| crystal | space group | functional | average volume per atom [Å3/atom] |
|---|---|---|---|
| ZrSnS₃Se | No. 156 | PBE+D3(BJ) | 22.9 |